DFT results

crystal	case	functional	remark	result
NH3* + F* → NH2* + HF* over Ru(0001) at an F precoverage of 11.8 per nm²	supercell area of 1.02 nm²	optB88-vdW//rev-vdW-DF2	the same calculation in rev-vdW-DF2 missed its lab check on clean surfaces' barriers; an adsorbed state may be short-lived	activation energy of the reverse reaction from the separately adsorbed products 0.98 eV
cleavage of SiH2I2* into SiH2I* and I* on CsCl-structured RuSi(110) with Ru/Si termination and 14.4 preadsorbed Si per nm²	supercell area of 0.97 nm²	r2SCAN+rVV10//rev-vdW-DF2	the same calculation in rev-vdW-DF2 missed its lab check on clean surfaces' barriers; the surface itself rearranges	activation energy of the reverse reaction from the separately adsorbed products 1.34 eV
reaction Si3H8* → SiH3SiH2* + SiH3* on Si-terminated IrSi(011) (axes b < a < c) precovered with 4.4 PF3 per nm²	supercell area of 1.57 nm²	optB88-vdW//rev-vdW-DF2	the same calculation in rev-vdW-DF2 missed its lab check on clean surfaces' barriers; the surface itself rearranges; a bond is so stretched that an adsorbate may be little more than its pieces; an adsorbed state may be short-lived; further bonds break past the saddle	activation energy of the reverse reaction from the separately adsorbed products 2.34 eV
reaction Si3H8* → SiH3SiH2* + SiH3* on Ni/Si-terminated NiSi(111) precovered with 2.6 PF3 per nm²	supercell area of 1.16 nm²	optB88-vdW//rev-vdW-DF2	the same calculation in rev-vdW-DF2 missed its lab check on clean surfaces' barriers; the layer rearranges into a higher form than its reference, and a lower one may exist; a lower path, on which other bonds change too, may exist	activation energy of the reverse reaction from the separately adsorbed products 2.62 eV; apparent activation energy relative to the gas-phase reactant 0.66 eV; change in apparent activation energy relative to the clean surface, both measured from the gas phase 0.52 eV
cleavage of SiHCl3* into SiHCl2* + Cl* on a NbSi2(10-12) slab terminated by Si and pre-covered by 3.9 N(CH3)2 per nm²	supercell area of 1.53 nm²	rev-vdW-DF2	this method missed its lab check on clean surfaces' barriers; the surface itself rearranges; the layer rearranges into a higher form than its reference, and a lower one may exist; the barrier may be too low, as DFT didn't follow the whole path	activation energy of the reverse reaction from the separately adsorbed products 1.54 eV
cleavage of Si2H6* into SiH3SiH2* and H* on the (111) face of iridium predosed with 2.5 Me-amd per square nanometre	1.61 nm² cell, Me-amd: N,N'-dimethylacetamidinate	rev-vdW-DF2	this method missed its lab check on clean surfaces' barriers; a bond is so stretched that an adsorbate may be little more than its pieces; the saddle is mainly another motion than the bond's breaking; further bonds break past the saddle	activation energy of the reverse reaction from the separately adsorbed products 2.41 eV
dissociation of adsorbed SiH3CH3 into adsorbed SiH2CH3 and H on Cl-covered, Si-terminated tetragonal WSi2(112) (8.0 Cl nm⁻²)	supercell area of 1.24 nm²	rev-vdW-DF2	this method missed its lab check on clean surfaces' barriers; the surface itself rearranges; the layer rearranges into a higher form than its reference, and a lower one may exist; the layer rearranges into a lower form than its reference; the layer has a lower arrangement that the search missed; counts from the reactant's rearranged layer; the top may be too high, as its layer is in a higher form than the reactant's; may include a further rebuilding of the surface	activation energy of the reverse reaction from the separately adsorbed products 1.63 eV
loss of one H atom from adsorbed HCOOH to the Mo(321) surface, leaving COOH* and H*, at a CO precoverage of 9.0 per nm²	supercell area of 1.11 nm²	r2SCAN+rVV10//rev-vdW-DF2	the same calculation in rev-vdW-DF2 missed its lab check on clean surfaces' barriers; the layer rearranges into a higher form than its reference, and a lower one may exist; the layer has a lower arrangement that the search missed; the search may have missed a lower arrangement of the layer	activation energy of the reverse reaction from the separately adsorbed products 0.91 eV
reaction Si2H6* → 2 SiH3* on Co/Si-terminated CoSi(100) precovered with 3.2 Me-amd per nm²	1.56 nm² cell, Me-amd: N,N'-dimethylacetamidinate	rev-vdW-DF2	this method missed its lab check on clean surfaces' barriers; the layer has a lower arrangement that the search missed; the saddle has no imaginary mode on a rigid slab	activation energy of the reverse reaction from the separately adsorbed products 1.02 eV; apparent activation energy relative to the gas-phase reactant -0.66 eV
SiH3Cl* → SiH3* + Cl* step on a RhSi(011) surface (MnP type, b < a < c) terminated by Si and precovered with 12.6 Si atoms per nm²	supercell area of 1.58 nm²	r2SCAN+rVV10//rev-vdW-DF2	the same calculation in rev-vdW-DF2 missed its lab check on clean surfaces' barriers; the surface itself rearranges; the search may have missed a lower arrangement of the layer	activation energy of the reverse reaction from the separately adsorbed products 1.34 eV